Computed values

Compound & Symmetry & Case & Theory & Result \\
\hline
FeCo$_{4}$Al$_{3}$ & P4/mmm, #123 & (111) surface plane & r²SCAN & work function φ 4.62 eV \\
InIr$_{2}$O$_{6}$ & P2$_{1}$/m, #11 & - & HSE & computed smallest direct gap 0.63 eV \\
Ba$_{2}$Cd$_{2}$(PO$_{4}$)$_{2}$(TeO$_{3}$) & P2$_{1}$/c, #14 & - & r²SCAN & computed energy gap 4.20 eV \\
trirubidium arsenide & P6$_{3}$/mmc, #194 & - & r²SCAN & E$_{form}$ -0.40 eV per atom \\
AgSc$_{16}$W$_{15}$N$_{48}$ & P1, #1 & - & r²SCAN & E$_{form}$ -0.99 eV per atom \\
La$_{2}$SbTe$_{3}$ & P4/nmm, #129 & - & r2SCAN+rVV10 & rigidity modulus 31 GPa; Young's modulus E 78 GPa \\
CoSn$_{15}$Te$_{16}$ & P1, #1 & - & r2SCAN+rVV10 & magnetic moment per atom 0.00 μ_B/atom \\
monoclinic Nb$_{6}$C$_{5}$ & - & point defect H$_\text{i}$ & r²SCAN & change in total cell magnetisation on addition of one hydrogen atom 0.00 μB \\